compound  space group  case  theory  remark  result
monoclinic La6GeTe3S2  C2/m  Se substituting for Te (Se(Te)) (site 2 of 2), 1 in 9  LDA  doubtful: it includes the strain energy of another functional's geometry  substitution energy -0.62 eV
rhombohedral Zr2HfSrN4  R3m  Mo substituting for Zr (Mo(Zr)) (site 2 of 2), 1 in 8  r2SCAN+SOC  -  DOS near EF (about ±0.4 eV) 0.213 states/eV per atom
orthorhombic ZnRhCa  Pnma  -  GGA-PBEsol  -  DOS near EF (about ±0.4 eV) 0.431 states/eV per atom
rhombohedral Ru2Ti5C3  R-3m  neutral Ti vacancy (V(Ti)) (site 1 of 3), 40-atom cell  r²SCAN  -  DOS near EF (about ±0.4 eV) 0.526 states/eV per atom
triclinic In6As5Sb  P-1  Se substituting for As (Se(As)) (site 2 of 3), 1 in 10  MGGAC  -  DOS near EF (about ±0.4 eV) 0.357 states/eV per atom
orthorhombic SrBa3  Cmcm  (001)-oriented surface, 3.4 Å film  r2SCAN+SOC  -  DOS near EF (about ±0.2 eV) 2.663 states/eV per atom
Ag12InSn3  P4/mmm  neutral Sn vacancy (site 1 of 2), 32-atom cell, from the pure elements  r²SCAN  doubtful  defect formation enthalpy ΔHf 0.50 eV
trigonal Hf2TiS6  P-31m  two-dimensional crystal, 1 layer  r2SCAN+rVV10  -  mean nearest-neighbour (NN) spacing 2.466 Å; vertical height h between the lowest and highest atoms 2.849 Å; cell parameter a 6.166 Å
PuRu2Si2  I4/mmm  (100) surface, 6.1 Å film  LDA  -  net spin moment 1.03 μB per atom
tetragonal CaCs2I4  I4/mmm  -  HSE  -  computed maximum bandgap in the neighbourhood of the Fermi energy 4.791 eV; computed E_LUMO − E_HOMO 4.791 eV
NiO2  -  Cl substituting for O in a sheet, 1 in 24  GGA-PBEsol  -  total spin magnetic moment of the cell 1 Bohr magnetons
D019 YMg3  -  Al substituting for Mg (Al(Mg)), 1 in 18  GGA-PBEsol  -  DOS near EF (about ±0.4 eV) 0.723 states/eV per atom
monoclinic CrSc2F8  C2/m  (110)-oriented surface, 15.3 Å film  r2SCAN+rVV10  -  net spin moment 0.36 μB per atom
SrCuO2  Cmcm  In substituting for Cu, 1 in 8  r²SCAN  -  cell parameter a 3.559 Å; lattice parameter b 16.30 Å; lattice parameter c 3.996 Å; ⟨dNN⟩ (dopant site, 4-fold coordination) 2.108 Å; per-atom volume change ΔV/V0 1.564 %
monoclinic BiSb3Se6  P2_1/m  (010)-oriented surface, 8.0 Å film  r²SCAN  -  electron affinity (EA) 4.19 eV
trigonal CuNiSb2  P-3m1  (11-20)-oriented surface, 4.0 Å film  GGA-PBEsol  -  DOS near EF (about ±0.2 eV) 0.473 states/eV per atom
monoclinic BiSnCuTe3  P2_1/m  -  GGA-PBEsol  -  minimum nearest-neighbour distance 2.496 Å
tetragonal ZnW4Ta5  P4/mmm  -  GGA-PBEsol  -  DOS near EF (about ±0.2 eV) 0.670 states/eV per atom; isotropic shear modulus μ (Hill approximation) 78.28 GPa; modulus of elasticity (Hill average) 211.7 GPa; C11 341.5 GPa; C12 207.9 GPa; C13 176.8 GPa
Rh4CuAl5  P4/mmm  (101) surface, 11.6 Å film  optB88-vdW  -  DOS near EF (about ±0.2 eV) 0.398 states/eV per atom
tetragonal Tl2NaKCl8  I-4  -  PET-OMAD-S (machine-learned potential)  -  polycrystalline shear wave velocity 1.016 km s⁻¹; θD^el 112.2 K
tetragonal Pt5MgAs  P4/mmm  Cd substituting for Mg (Cd(Mg)), 1 in 4  GGA-PBEsol  -  DOS near EF (about ±0.4 eV) 0.453 states/eV per atom
trigonal CdSr2O3  P-3m1  -  r²SCAN  -  ΔHf -2.39 eV atom⁻¹
tetragonal Nb2Ti2ZrN5  I4mm  (110)-oriented surface, 4.4 Å film  HSE  -  work function Φ 2.35 eV
tetragonal AgLi2AsSe4  I-42m  -  HSE  -  computed band gap 1.88 eV